DFT results

VHfSi2 [Pmmm] | DFT-PBE | lowest optical phonon frequency at Γ (imaginary shown as negative): -78.05 cm⁻¹
CdCl2 [R-3m], -1.5% uniaxial strain along [1-100] | PET-OMat-S+D3(BJ) (machine-learned potential) | lowest optical phonon frequency at Γ (imaginary shown as negative): 123.6 cm⁻¹
Mo2Se3Te [P3m1], +0.75% biaxial strain in the (0001) plane | DFT (LDA) | hole eff. mass (directional harmonic avg.): 1.085 mₑ | ΔE vs. the undeformed cell: 1.393 meV/atom | mean biaxial stress (tension positive): 1.586 GPa
AlSe, sheet, +1.5% uniaxial strain along a shortest lattice vector | WC | CBM effective mass: 0.32 mₑ
LaSO [Cmce], +1.5% uniaxial strain along [100], other dimensions held | DFT-r2SCAN (remark: doubtful) | hole eff. mass (directional harmonic avg.): 0.877 mₑ
CoPtCu [P3m1], biaxially strained by +1.6% in the (0001) plane | DFT-PBEsol | magnetization M: 0.65 μ_B/atom
BiSbSe3 [Immm] | PBEsol+D3(BJ) | density of electronic states g(E) within roughly 0.2 eV on either side of the Fermi level: 0.496 states/eV per atom
trimolybdenum phosphide [I-42m] | AM05 | density of electronic states g(E) within roughly 0.4 eV on either side of the Fermi level: 0.683 states/eV per atom
Bi2RuFeO6 [R3], under uniaxial strain of -1.6% in the [0001] direction | CHGNet 0.3.0 (machine-learned potential) | ΔE vs. the undeformed cell: 0.613 meV/atom | uniaxial stress (tension positive): -0.906 GPa
Li4Fe3CoO8 [R-3m], under uniaxial strain of -0.5% in the [0001] direction | DFT-PBE | magnetization M: 0.84 μ_B/atom
MoTaN2 [Pnnm] | PET-MAD-S 1.6 (machine-learned potential) (remark: without LO-TO splitting) | highest phonon wavenumber at q = 0 (without LO–TO splitting): 561 cm⁻¹
lanthanum orthotantalate [P2/c] | GW (G₀W₀@PBE) | calculated direct band gap: 5.981 eV
CuAsF4 [Cmmm], 8 GPa | DFT-PBEsol | magnetization M: 0.02 μ_B/atom
iron monosilicide [P2_13], with the lattice vectors of RuSi | DFT-PBE | density of electronic states g(E) within roughly 0.2 eV on either side of the Fermi level: 0.867 states/eV per atom | spin polarization near E_F: -76.51 % | largest on-site spin moment: 1.193 μB
BaSrZr2O6 [R3m], biaxially strained by +0.75% in the (0001) plane | DFT-PBEsol | lattice constant a: 5.922 angstrom | length of lattice vector c: 14.35 angstrom | mass per unit volume: 5.752 g/cc | average nearest-neighbor distance ⟨d_NN⟩: 2.216 angstrom | d_min(Zr–first shell): 2.066 angstrom | distance from zirconium to the furthest atom in its first coordination sphere: 2.109 angstrom
CuAu-ordered InGaP2 [P-4m2] | HSE06+D3(BJ) | calculated band-gap energy: 1.61 eV [experiment: InGaP2 (phase not stated): band gap = 1.83 eV (p-type)]
InNaO [P4/mmm] | DFT-PBE (remark: doubtful: it includes the strain energy of another functional's geometry) | E_f: -0.89 eV per atom
NbW3Se8 [Pmm2], -1% uniaxial strain along [100] | GFN1-xTB (tight binding) | volume per atom: 18.3 Å³ per atom
CdFeSe2 [Cm] | DFT-PBEsol | magnetization M: 0.00 μ_B/atom
CoNiCu2 [Pmm2], under uniaxial strain of +1% in the [001] direction | DFT-PBEsol | calculated band-gap energy: 0.00 eV
HfTiRu2O8 [P2/m], +2.4% uniaxial strain along [100] | DFT-r2SCAN | ΔE vs. the undeformed cell: 2.416 meV/atom | uniaxial stress (tension positive): 3.146 GPa
SrFeCO2 [P4/mmm], biaxially strained by +1.2% in the (100) plane | SevenNet-l3i5 (machine-learned potential) | volume per atom: 12.2 Å³ per atom
FeCoPtNi [Pmmm] | PET-OMat-S (machine-learned potential) | compression modulus: 178 GPa
Li2FeCoO4 [R-3m] | DFT-PBEsol | lattice constant a: 2.808 angstrom | length of lattice vector c: 27.81 angstrom | minimum nearest-neighbour distance for Co: 1.906 angstrom
Mg3ZnTe4 [P-43m], -2% biaxial strain in the (111) plane | PBE0@PBE | calculated band-gap energy: 3.28 eV
CuGaCl4 [P2/m] | PBE+D3(BJ) | Hill shear modulus: 9.19 GPa | E_VRH: 24.48 GPa | ν_H: 0.332
YSc2Ga2N5 [Imm2], under uniaxial strain of +1.6% in the [001] direction | DFT-PBE | calculated band-gap energy: 0.82 eV
La2MnSnO6 [Fm-3m], 10 GPa | PBEsol+U | largest on-site spin moment: 4.508 μB
WCo2Cu [P3m1] | PW91 | magnetization M: 0.63 μ_B/atom
bismuth tellurium chloride [P6_3mc], biaxially strained by +0.8% in the (0001) plane | PBE+D3(BJ) | volume per atom: 32.6 Å³ per atom
W2MoS6, sheet | DFT-PBEsol | hole eff. mass (directional harmonic avg.): 0.460 mₑ
Cd2ZnN2 [I4/mmm] | MACE-MPA-0 (machine-learned potential) | lowest optical phonon frequency at Γ (imaginary shown as negative): 48.34 cm⁻¹